Calculated properties

| Crystal | Space group | System | Theory | Remark | Result |
|---|---|---|---|---|---|
| diamond cubic Si | Fd-3m | vacancy of Si next to interstitial H, in its lowest form at each charge | HSE | it may have changed its form | transition level above the valence band top at -2% biaxial strain in the (001) plane in the most favourable orientation (+1/0) 0.049 eV; transition level above the valence band top at -1% strain under uniaxial stress along [110] in the most favourable orientation (+1/0) 0.073 eV |
| zinc-blende GaP | F-43m, #216 | vacant Ga site, ground-state configuration in each charge state | HSE | it may have changed its form; not checked against measurements | transition level above the valence band top at -2% biaxial strain in the (001) plane in the most favourable orientation (-1/-2) 0.799 eV |